DFT results

AlMe2Cl adsorbed on hydroxylated monoclinic ZrO2(-111), with 4.5 bridging OH per nm², coverage 0.75 per nm², intact; RPA+rSE@PBEsol//r2SCAN+rVV10 (remark: not checked against measurements; partly dissociated, with a bond stretched by over 18%; counts from the monomer, though the vapour can be largely dimers; a bond of the surface opens); adsorption energy (negative if bound): -2.63 eV
SiMe3Cl adsorbed on bare rutile TiO2(110), non-dissociative adsorption, θ = 0.87 nm⁻²; r2SCAN+rVV10 (remark: not checked against measurements; depends on the slab's thickness; at best metastable, as a reacted form is lower in r2SCAN+rVV10); adsorption energy (negative if bound): -0.93 eV
PH3 on 1 ML fcc-site H preadsorbed on Ru(0001), non-dissociative adsorption, θ = 0.99 nm⁻²; RPBE (remark: not checked against measurements); adsorption energy (negative if bound): -0.02 eV
O/a-InGaZnO4 (bare surface), θ = 0.86 nm⁻²; HSE06-D3//r2SCAN+rVV10 (remark: not checked against measurements; one small patch, and a learned potential made the glass; a bond of the surface opens); adsorption energy (negative if bound): -2.22 eV; adsorption energy relative to ½ O2: 0.50 eV
AlCl3 adsorbed on the amorphous HfO2 surface carrying 6.7 OH per square nanometre, non-dissociative adsorption, θ = 0.84 nm⁻²; RPA+rSE@PBEsol//r2SCAN+rVV10 (remark: not checked against measurements; one small patch, and a learned potential made the glass; counts from the monomer, though the vapour can be largely dimers; a bond of the surface opens); adsorption energy (negative if bound): -2.81 eV
adsorbed SiCl2F2 on the Si-terminated (011) facet of PtSi (axes chosen so that b < a < c); RPBE//rev-vdW-DF2 (remark: the same calculation in rev-vdW-DF2 missed its lab check); adsorption energy E_ads (negative = bound): 0.20 eV; formation energy w.r.t. HF(g) + SiH4(g) + HCl(g) + H2(g): -3.49 eV
Co(CO)3(NO) on clean Mo(110), non-dissociative adsorption, θ = 0.89 nm⁻²; vdW-DF2 (remark: the same calculation in r2SCAN+rVV10 missed its lab check); adsorption energy (negative if bound): -3.12 eV
WCl6 on clean α-Al2O3(0001), non-dissociative adsorption, θ = 0.73 nm⁻²; r2SCAN+rVV10 (remark: not checked against measurements; at best metastable, as a reacted form is lower in r2SCAN+rVV10); adsorption energy (negative if bound): -1.03 eV
Al(CH3CH(CH2)CH3)2(Me-amd) adsorbed on Al-terminated RuAl(100), Me-amd: N,N'-dimethylacetamidinate; optB88-vdW//rev-vdW-DF2 (remark: the same calculation in rev-vdW-DF2 missed its lab check); adsorption energy E_ads (negative = bound): -1.98 eV; formation energy taking Al(s), CH4(g), NH3(g) and H2(g) as the reference states: 6.11 eV
BF3 adsorbed on a bare Si0.5Ge0.5(100) slab, p(2×2), dimers buckled, non-dissociative adsorption, θ = 0.82 nm⁻²; r2SCAN+rVV10 (remark: this method missed its lab check; one random arrangement of the alloy; at best metastable, as a reacted form is lower in r2SCAN+rVV10); adsorption energy (negative if bound): -0.32 eV
Mo(CO)6 adsorbate on the Si termination of hexagonal MoSi2(10-11); RPBE//rev-vdW-DF2 (remark: the same calculation in rev-vdW-DF2 missed its lab check); adsorption energy E_ads (negative = bound): 0.21 eV; formation energy taking Mo(s), CH4(g), H2O(g) and H2(g) as the reference states: 11.98 eV
hexafluorobutadiene adsorbed on Si(100)-(2×1), with one OH and one H on each dimer, and every OH on the same side of the row, non-dissociative adsorption, θ = 0.85 nm⁻²; ωB97M-V//r2SCAN+rVV10 (remark: not checked against measurements; at best metastable, as a reacted form is lower in r2SCAN+rVV10); adsorption energy (negative if bound): -0.42 eV
TiCl4 on rutile-phase SnO2(110) bearing 4.7 singly coordinated OH and 4.7 bridging OH per nm², non-dissociative adsorption, θ = 0.78 nm⁻²; ωB97M-V//r2SCAN+rVV10 (remark: not checked against measurements; depends on the slab's thickness); adsorption energy (negative if bound): -1.17 eV
SiBrCl3 adsorbed on Si-terminated C54-TiSi2(111); rev-vdW-DF2 (remark: this method missed its lab check); adsorption energy E_ads (negative = bound): -0.41 eV; formation energy w.r.t. HCl(g) + SiH4(g) + HBr(g) + H2(g): -3.52 eV
octafluorocyclobutane adsorbed on bare MgO(100), non-dissociative adsorption, θ = 0.71 nm⁻²; HSE06-D3//r2SCAN+rVV10 (remark: not checked against measurements); adsorption energy (negative if bound): -0.50 eV
MeOH adsorbed on amorphous SiO2 with 2.1 OSiMe3 and 2.1 OH per nm², coverage 0.69 per nm², intact; ωB97M-V//r2SCAN+rVV10 (remark: not checked against measurements; distant slab atoms move, so it may depend on the cell's size; one small patch, and a learned potential made the glass; the surface is metastable, as it has a lower form); adsorption energy (negative if bound): -0.75 eV
SiMe3Cl adsorbed on TiN(111), with a full layer of NH in the places of the next N, coverage 1.08 per nm², intact; vdW-DF2 (remark: not checked against measurements; an idealized termination); adsorption energy (negative if bound): -0.44 eV
EtNH2 adsorbed on β-Si3N4(0001) with 6.0 NH2 and 6.0 NH per nm², non-dissociative adsorption, θ = 0.67 nm⁻²; rev-vdW-DF2//r2SCAN+rVV10 (remark: not checked against measurements); adsorption energy (negative if bound): -0.34 eV
SiMe2Cl2 adsorbed on bare W(110), non-dissociative adsorption, θ = 0.88 nm⁻²; r2SCAN+rVV10 (remark: this method missed its lab check; at best metastable, as a reacted form is lower in r2SCAN+rVV10); adsorption energy (negative if bound): -0.84 eV
WCl5 adsorbed on H-terminated 4H-SiC(0001), with one H on each top Si atom, non-dissociative adsorption, θ = 1.02 nm⁻²; RPBE-D3//r2SCAN+rVV10 (remark: not checked against measurements); adsorption energy (negative if bound): -0.41 eV
CH2CNH adsorbed on Cu(111); r2SCAN+rVV10//rev-vdW-DF2 (remark: the same calculation in rev-vdW-DF2 missed its lab check); adsorption energy E_ads (negative = bound): -1.19 eV; E_f [CH4(g)/NH3(g)/H2(g) reference]: 3.59 eV
C2H4 adsorbed on Ir(111) with a precoverage of 7.8 CH nm⁻², periodic surface cell of 1.03 square nanometres; rev-vdW-DF2 (remark: this method missed its lab check on clean surfaces); adsorption energy E_ads (negative = bound): -1.01 eV; E_ads − E_ads(clean surface), positive if weaker: 0.38 eV
substrate-free MoS2 monolayer with sulfur vacancies on 1/16 of its top-face S sites and adsorbed Si2Cl6, non-dissociative adsorption, θ = 0.72 nm⁻²; r2SCAN+rVV10 (remark: not checked against measurements); adsorption energy (negative if bound): -0.54 eV
Hacac adsorbed on Sc/Si-terminated ScSi(010) (axes c < a < b), Hacac: acetylacetone (enol); RPBE//rev-vdW-DF2 (remark: the same calculation in rev-vdW-DF2 missed its lab check; the program warned about an electronic state); adsorption energy E_ads (negative = bound): -1.31 eV; E_f [CH4(g)/H2O(g)/H2(g) reference]: 4.80 eV
CH2CCH2* on the Ni-terminated δ-Ni2Si(100) surface (axes b < a < c); optB88-vdW//rev-vdW-DF2 (remark: the same calculation in rev-vdW-DF2 missed its lab check); adsorption energy E_ads (negative = bound): -1.63 eV; formation energy referenced to gas-phase CH4 and H2: 3.02 eV
adsorbed cyclo[C(CH2CH3)(SiH3)CHCHCHCH] on the Si-terminated IrSi(011) surface (axes b < a < c); r2SCAN+rVV10//rev-vdW-DF2 (remark: the same calculation in rev-vdW-DF2 missed its lab check); adsorption energy E_ads (negative = bound): -2.11 eV; E_f [CH4(g)/SiH4(g)/H2(g) reference]: 6.06 eV
WCl5/NiAl(110) adsorption system with a bare substrate, non-dissociative adsorption, θ = 1.08 nm⁻²; vdW-DF2 (remark: the same calculation in r2SCAN+rVV10 missed its lab check); adsorption energy (negative if bound): -1.60 eV
cyclo-C(CH2CH3)CH2CH2CH2CH adsorbed on Rh(111); r2SCAN+rVV10//rev-vdW-DF2 (remark: the same calculation in rev-vdW-DF2 missed its lab check; the slab's lower magnetic state isn't used); adsorption energy E_ads (negative = bound): -1.82 eV; formation energy referenced to gas-phase CH4 and H2: 4.84 eV
SiH3(NMe2) adsorbed on hydroxylated bixbyite In2O3(111), with 3.4 bridging OH per nm², non-dissociative adsorption, θ = 0.56 nm⁻²; r2SCAN+rVV10 (remark: not checked against measurements; a bond of the surface opens); adsorption energy (negative if bound): -1.52 eV
Cu(dmap)2 adsorbed on Al-terminated θ-CuAl2(001) precovered with 3.8 CH3 per nm², 1.83 nm² cell, dmap: 1-dimethylamino-2-propoxide; r2SCAN+rVV10//rev-vdW-DF2 (remark: the same calculation in rev-vdW-DF2 missed its lab check on clean surfaces; the surface itself rearranges; the layer rearranges into a higher form than its reference, and a lower one may exist; the search may have missed a lower arrangement of the layer); adsorption energy E_ads (negative = bound): -4.89 eV
thiophene adsorbed on amorphous Si2N2O with 1.7 NH2, 3.4 OH and 3.4 NH per nm², non-dissociative adsorption, θ = 0.85 nm⁻²; HSE06-D3//r2SCAN+rVV10 (remark: not checked against measurements; one small patch, and a learned potential made the glass; the surface is metastable, as it has a lower form); adsorption energy (negative if bound): -0.63 eV
benzotriazole adsorbed on bare α-MoO3(010), non-dissociative adsorption, θ = 0.77 nm⁻²; r2SCAN+rVV10 (remark: the gap nearly closes, so it's sensitive to the cell and method); adsorption energy (negative if bound): -0.46 eV